{"formula": "dissociative electron attachment to gas-phase PtO producing Pt⁻ and O", "xc": "ωB97M-V//ωB97X-D3(BJ)", "remark": "not checked against measurements; includes a large, rough spin-orbit shift", "thermodynamic threshold energy at 0 K [eV]": 1.93}
{"formula": "monoclinic hafnia", "case": "interstitial Cu (Cu_i), charge +2, spin 1/2, about Ci symmetry, nucleus: O with 1 Cu at 1.91 Å and 3 Hf at 2.15 to 2.21 Å, 1.91 Å from the atom with the most spin, mean of 2 alike", "xc": "r2SCAN on HSE06 geometries", "remark": "in a test radical the isotropic part was over 25% off the all-electron value", "isotropic hyperfine interaction with the oxygen-17 nucleus [MHz]": -43.3, "anisotropic ¹⁷O hyperfine coupling constant b (A∥ = a + 2b) [MHz]": -18.4}